DFT results

Task: estimate the LAK on r²SCAN geometries result for an O atom (bonded to 1 In and 2 Ga; 3.30 Å from the defect) at interstitial H (charge -1; as a hydroxyl; nearest metals Ga at 2.6 Å, Ga at 2.6 Å, Ga at 2.8 Å, Ga at 2.8 Å and In at 3.0 Å) in amorphous In-Ga oxide (In:Ga = 1:5) (remark: such values missed their lab check; a learned potential made the glass; the structure isn't a minimum in HSE06; metals trap two of the electrons, and in HSE06 such forms are almost never as stable as charge +1; includes a lasting rearrangement of the glass).
Answer: oxygen-17 quadrupolar coupling C_Q 5.97 MHz

Task: estimate the LAK on r²SCAN geometries result for an O atom (bonded to 2 In and 2 Zn; 3.46 Å from the defect) at interstitial H (charge +1; as a hydroxyl; nearest metals Zn at 2.3 Å, Zn at 2.4 Å, Zn at 2.6 Å, Zn at 2.6 Å and Zn at 2.6 Å) in a-In-Zn-O (cation ratio In:Zn = 1:2) (remark: such values missed their lab check; a learned potential made the glass; the sign means little, as η is near 1).
Answer: oxygen-17 quadrupolar coupling C_Q -1.84 MHz

Q: What does DFT-r2SCAN give for an O atom (bonded to 3 Ga; 3.95 Å from the defect) at an O vacancy holding two H (charge +2; as one H on metal and a hydroxyl; the missing O was bonded to 2 Ga and 1 Zn; nearest metals Zn at 1.7 Å, Ga at 1.8 Å, Ga at 3.1 Å, Ga at 3.3 Å and Ga at 3.3 Å) in a-Ga-Zn-O (cation ratio Ga:Zn = 2:1) (remark: such values missed their lab check; a learned potential made the glass; includes a lasting rearrangement of the glass)?
A: The oxygen-17 quadrupolar coupling C_Q is 5.26 MHz and the electric field gradient asymmetry parameter is 0.44.

Task: estimate the DFT-r2SCAN result for an O atom (bonded to 1 In, 1 Ga and 2 Zn; 3.41 Å from the defect) at an O vacancy with one H 2.2 Å away (charge -1; as H on metal; the missing O was bonded to 1 In, 1 Ga and 2 Zn; the metals nearest to the vacant site are Ga at 1.7 Å, Zn at 1.8 Å, Zn at 2.3 Å, In at 2.4 Å and Zn at 2.9 Å) in a-InGaZnO₄ obtained at a quenching rate of 3 K ps⁻¹ (remark: such values missed their lab check; a learned potential made the glass; metals trap two of the electrons, and in HSE06 such forms are almost never as stable as charge +1).
Answer: oxygen-17 quadrupolar coupling C_Q 1.91 MHz and electric field gradient asymmetry parameter 0.59

Task: estimate the LAK on r²SCAN geometries result for an O atom (bonded to 3 In; 2.36 Å from the defect) at interstitial H (charge -1; as a hydroxyl; nearest metals Ga at 2.4 Å, In at 2.5 Å, In at 2.8 Å, In at 3.0 Å and In at 3.6 Å) in amorphous In-Ga-Zn oxide (In:Ga:Zn = 3:2:1) (remark: such values missed their lab check; a learned potential made the glass; it may ionize in a larger cell; metals trap two of the electrons, and in HSE06 such forms are almost never as stable as charge +1).
Answer: oxygen-17 quadrupolar coupling C_Q 4.57 MHz

Q: What does LAK on r²SCAN geometries give for an O atom (bonded to 2 In and 1 Ga; 2.42 Å from the defect) at interstitial H (charge +1; as a hydroxyl; nearest metals Ga at 2.5 Å, In at 2.6 Å, In at 2.6 Å, In at 2.8 Å and Zn at 3.2 Å) in amorphous 2:3:1 indium-gallium-zinc oxide (remark: such values missed their lab check; a learned potential made the glass; includes a lasting rearrangement of the glass)?
A: The oxygen-17 quadrupolar coupling C_Q is 4.19 MHz.

Q: What does LAK on r²SCAN geometries give for an O atom (bonded to 1 Ga and 2 Zn at 1.82 to 1.89 Å) (the lower in coupling of 2 such) in amorphous In-Ga-Zn oxide (In:Ga:Zn = 1:1:2) (defect-free, quenched sample 7) (remark: such values missed their lab check; a learned potential made the glass)?
A: The oxygen-17 quadrupolar coupling C_Q is 3.52 MHz.

Task: estimate the r²SCAN with semicore states result for an O atom (bonded to 1 In, 1 Ga and 1 Zn at 1.82 to 2.08 Å) in amorphous In-Ga-Zn oxide (In:Ga:Zn = 1:3:2) (defect-free, quenched sample 8) (remark: such values missed their lab check; a learned potential made the glass).
Answer: oxygen-17 quadrupolar coupling C_Q 4.36 MHz

Task: estimate the r²SCAN with semicore states result for an O atom (bonded to 1 In, 2 Ga and 1 Zn at 1.97 to 2.23 Å) in amorphous 1:4:1 indium-gallium-zinc oxide (undefected host, quenched structure no. 3) (remark: such values missed their lab check; a learned potential made the glass).
Answer: oxygen-17 quadrupolar coupling C_Q 1.73 MHz

Task: estimate the LAK on r²SCAN geometries result for an O atom (bonded to 2 In and 3 Zn at 2.10 to 2.41 Å) in a-In-Zn-O (cation ratio In:Zn = 1:5) (undefected host, quenched structure no. 6) (remark: such values missed their lab check; a learned potential made the glass).
Answer: oxygen-17 quadrupolar coupling C_Q 1.45 MHz

Q: What does DFT-r2SCAN give for an O atom (bonded to 1 In and 3 Zn; 3.59 Å from the defect) at an O vacancy (charge +2; the missing O was bonded to 1 In, 1 Ga and 1 Zn; nearest metals Zn at 2.7 Å, Zn at 2.7 Å, Ga at 2.8 Å, In at 3.1 Å and Ga at 3.6 Å) in amorphous 2:1:2 indium-gallium-zinc oxide (remark: such values missed their lab check; a learned potential made the glass; includes a lasting rearrangement of the glass)?
A: The oxygen-17 quadrupolar coupling C_Q is -2.03 MHz and the electric field gradient asymmetry parameter is 0.77.

Task: estimate the DFT-r2SCAN result for an O atom (bonded to 1 In and 3 Zn; 2.81 Å from the defect) at interstitial H (charge +1; as a hydroxyl; nearest metals In at 2.4 Å, Zn at 2.4 Å, Zn at 2.5 Å, Zn at 2.6 Å and Zn at 2.7 Å) in amorphous 2:1:3 indium-gallium-zinc oxide (remark: such values missed their lab check; a learned potential made the glass).
Answer: oxygen-17 quadrupolar coupling C_Q 3.08 MHz and electric field gradient asymmetry parameter 0.70

Task: estimate the DFT-r2SCAN result for an O atom (bonded to 3 Ga; 3.01 Å from the defect) at interstitial H (charge +1; as a hydroxyl; nearest metals Ga at 2.5 Å, Ga at 2.7 Å, Ga at 2.7 Å, In at 2.7 Å and Ga at 3.3 Å) in a-In-Ga-O (cation ratio In:Ga = 1:2) (remark: such values missed their lab check; a learned potential made the glass).
Answer: oxygen-17 quadrupolar coupling C_Q 4.47 MHz and electric field gradient asymmetry parameter 0.51

Q: What does r²SCAN with semicore states give for an O atom (bonded to 3 Ga at 1.83 to 2.01 Å) (the lower in coupling of 2 such) in amorphous Ga₂O₃ (undefected host, quenched structure no. 8) (remark: such values missed their lab check; a learned potential made the glass)?
A: The oxygen-17 quadrupolar coupling C_Q is 4.67 MHz.

Q: What does LAK on r²SCAN geometries give for an O atom (bonded to 1 In and 2 Ga; 3.60 Å from the defect) at an O vacancy with one H 3.4 Å away (charge -1; as H on metal; the missing O was bonded to 3 In and 1 Zn; the metals nearest to the vacant site are Ga at 1.6 Å, In at 1.7 Å, In at 2.4 Å, Zn at 3.0 Å and In at 3.6 Å) in amorphous 2:1:1 indium-gallium-zinc oxide (remark: such values missed their lab check; a learned potential made the glass; metals trap two of the electrons, and in HSE06 such forms are almost never as stable as charge +1)?
A: The oxygen-17 quadrupolar coupling C_Q is 5.60 MHz.

Q: What does LAK on r²SCAN geometries give for an O atom (bonded to 3 In; 2.85 Å from the defect) at an O vacancy holding one H (charge +1; as H on metal; the missing O was bonded to 3 In and 1 Ga; nearest metals Ga at 1.7 Å, In at 2.4 Å, In at 2.4 Å, In at 2.8 Å and Zn at 3.5 Å) in amorphous 5:1:6 indium-gallium-zinc oxide (remark: such values missed their lab check; a learned potential made the glass)?
A: The oxygen-17 quadrupolar coupling C_Q is 4.72 MHz.

Task: estimate the HSE06 on r²SCAN geometries result for an O atom (bonded to 3 In and 1 Ga; 3.28 Å from the defect) at an O vacancy (charge 0; the missing O was bonded to 2 In and 1 Ga; nearest metals In at 1.9 Å, In at 2.1 Å, Ga at 2.1 Å, In at 3.4 Å and In at 3.5 Å) in a-In-Ga-O (cation ratio In:Ga = 3:1) (remark: such values missed their lab check; a learned potential made the glass; it may ionize in a larger cell).
Answer: oxygen-17 quadrupolar coupling C_Q -3.00 MHz

Task: estimate the HSE06 on r²SCAN geometries result for an O atom (bonded to 2 Ga and 1 Zn; 3.58 Å from the defect) at interstitial H (charge -1; as H on metal; nearest metals Zn at 1.6 Å, Ga at 1.8 Å, Ga at 2.7 Å, Ga at 2.8 Å and Ga at 2.8 Å) in amorphous Ga-Zn oxide (Ga:Zn = 5:1) (remark: such values missed their lab check; a learned potential made the glass; usually not the lowest form at this charge).
Answer: oxygen-17 quadrupolar coupling C_Q 5.94 MHz

Task: estimate the HSE06 on r²SCAN geometries result for an O atom (bonded to 1 Ga and 2 Zn; 2.82 Å from the defect) at an O vacancy holding one H (charge +1; as H on metal; the missing O was bonded to 2 Ga and 1 Zn; nearest metals Ga at 1.9 Å, Ga at 2.0 Å, Zn at 2.6 Å, Zn at 3.0 Å and Zn at 3.4 Å) in a-Ga-Zn-O (cation ratio Ga:Zn = 1:5) (remark: such values missed their lab check; a learned potential made the glass).
Answer: oxygen-17 quadrupolar coupling C_Q 5.51 MHz

Q: What does HSE06 on r²SCAN geometries give for an O atom (bonded to 2 Ga and 1 Zn; 3.01 Å from the defect) at an O vacancy (charge +2; the missing O was bonded to 2 Ga and 1 Zn; nearest metals Ga at 2.0 Å, Zn at 2.5 Å, Zn at 3.1 Å, Ga at 3.2 Å and Zn at 3.4 Å) in amorphous 1:3:6 indium-gallium-zinc oxide (remark: such values missed their lab check; a learned potential made the glass; includes a lasting rearrangement of the glass)?
A: The oxygen-17 quadrupolar coupling C_Q is 4.42 MHz.

Task: estimate the HSE06 on r²SCAN geometries result for an O atom (bonded to 2 In and 2 Zn; 2.59 Å from the defect) at interstitial H (charge -1; as H on metal; nearest metals In at 1.8 Å, In at 1.9 Å, Zn at 2.7 Å, Zn at 3.4 Å and In at 3.4 Å) in amorphous In-Ga-Zn oxide (In:Ga:Zn = 5:1:3) (remark: such values missed their lab check; a learned potential made the glass; usually not the lowest form at this charge; includes a lasting rearrangement of the glass).
Answer: oxygen-17 quadrupolar coupling C_Q -0.80 MHz

Q: What does r²SCAN with semicore states give for an O atom (bonded to 3 In and 1 Ga at 1.98 to 2.53 Å) in amorphous In-Ga oxide (In:Ga = 2:1) (defect-free, quenched sample 3) (remark: such values missed their lab check; a learned potential made the glass)?
A: The oxygen-17 quadrupolar coupling C_Q is 3.87 MHz.

Task: estimate the LAK on r²SCAN geometries result for an O atom (bonded to 2 In and 2 Zn; 3.09 Å from the defect) at interstitial H (charge +1; as a hydroxyl; nearest metals Zn at 2.4 Å, In at 2.5 Å, Zn at 2.5 Å, In at 2.6 Å and Zn at 3.0 Å) in a-In-Zn-O (cation ratio In:Zn = 1:3) (remark: such values missed their lab check; a learned potential made the glass).
Answer: oxygen-17 quadrupolar coupling C_Q 2.48 MHz

Task: estimate the HSE06 on r²SCAN geometries result for an O atom (bonded to 3 In and 1 Zn; 3.77 Å from the defect) at interstitial H (charge -1; as H on metal; nearest metals Zn at 1.6 Å, In at 1.9 Å, In at 3.0 Å, In at 3.4 Å and In at 3.5 Å) in amorphous 3:1:1 indium-gallium-zinc oxide (remark: such values missed their lab check; a learned potential made the glass; usually not the lowest form at this charge; the sign means little, as η is near 1).
Answer: oxygen-17 quadrupolar coupling C_Q -0.79 MHz